zinc blende AlN with Ca on 4.17% of the cation sites and Hf on 4.17% of the cation sites, stress-free, one quasi-random Al44Ca2Hf2N48 cell by DFT-r2SCAN (remark: not checked against measurements) -> a 4.430 Å
clean m-HfO₂(-111), surface Hf atom (bonded to 6 O, and to F of the adsorbate; 1.1 Å below the adsorbate-free surface's top heavy atom) beside intact adsorbed CF4, surface coverage 0.76 nm⁻² by r2SCAN ΔSCF on r2SCAN+rVV10 geometries (remark: its lab check passed, but had no case like this; its calibration, in a metal, may not carry over; less sure for a transition metal in a compound) -> binding energy E_b of the hafnium 4f7/2 level with respect to the vacuum level of the surface without adsorbates (calibrated to one measured line) 21.86 eV
SiO2 on Si(001) (model 3), Si atom (bonded to 4 Si at 2.39 to 2.55 Å; 0.8 Å from the defect's centre; 4.2 Å into the Si from the interface) at a Si vacancy (charge -1; spin moment 1 μB; 4.8 Å into the Si from the interface) in a stack by HSE06 ΔSCF (remark: atoms' shifts narrowly missed their lab check; one small model of the interface; the mean of any spin-split line; atoms move off their sites; the frozen core made Si's shifts 12% too large in test molecules) -> Si 2p BE shift (zero at the mean line inside defect-free Si) 0.17 eV
perovskite SrTiO3 with 1 La for Sr and 1 Al for Ti in 4 formula units, lowest arrangement found, (001) film at 0% biaxial strain, space group P1, pseudocubic axes a ≤ b by DFT-PBEsol (remark: the same calculation in PBEsol on the r2SCAN+rVV10 structure missed its lab check; for one orientation of the dopants) -> aa component of the electronic dielectric tensor 5.63, relative permittivity at optical frequencies for E ∥ b 5.73, ε_∞ (E ∥ c) 5.71